Calculations on a two-dimensional crystal of Hf2Pt3S7Se3 (Cm, #8) (2 layers) with HSE06+D3(BJ) yield a mean electron effective mass of 0.46 electron masses.
Calculations on the (11-20) surface of Cd3Hg2Se5 (R3m) (6.5 Å film) with r2SCAN yield a computed band gap of 1.42 eV.
Calculations on a neutral vacancy on the arsenic sublattice (site 2 of 3) in In8As7Sb (I-42m, #121) (32-atom cell, from the pure elements) with r²SCAN+D3(BJ) yield a formation energy of 2.96 eV.
Calculations on the (110) facet of RhZnSn (F-43m, #216) (4.3 Å film) with PET-OMAD-S (machine-learned potential) yield a surface energy of 1.11 J/m².
Calculations on the (010) facet of Sc3Mn2PdGe3 (Amm2, #38) (5.6 Å film) with HSE06 (remark: not the ground state) yield a net magnetic moment of 1.04 μB per atom.
With PBEsol, we obtain for the (10-10) facet of α-uranium trioxide (P-3m1, #164) (13.0 Å film) an ionization potential of 7.39 eV.
With HSE12s, we obtain for a neutral Zr vacancy (14-fold site) in Zr6IrTe2 (P31m) (27-atom cell) a density of states within about 0.4 eV of the Fermi level of 0.587 states/eV per atom.
With PBEsol, we obtain for LaVNiP2 (I-4m2, #119) a density of states within about 0.4 eV of the Fermi level of 0.779 states/eV per atom, a spin polarisation near the Fermi level of 5.73 % and a largest spin moment on one atom of 0.872 μB.
With HSE06, we obtain for the (100) facet of Sr2SnSb2 (P4/mbm, #127) (4.1 Å film) a computed band gap of 0.00 eV.
With r2SCAN, we obtain for La3Pt2CuIn3 (P-62m, #189) a volume of 23.8 Å³ per atom.
Calculations on a neutral H interstitial in MgCdZn4S6 (P3m1) (36-atom cell) with mBEEF (remark: doubtful: the moment doesn't fit the electron count, so bands are partly filled on this k-mesh) yield a computed widest gap near the Fermi level of 2.136 eV and a computed gap between filled and empty levels of 0.000 eV.
With r2SCAN, we obtain for an antimony atom occupying a tin lattice site (next to 3 Se and 3 Te) in PbSn2Se2Te (P3m1, #156) (1 in 8) a lattice constant a of 4.389 Å and a change in volume per atom of -0.025 %.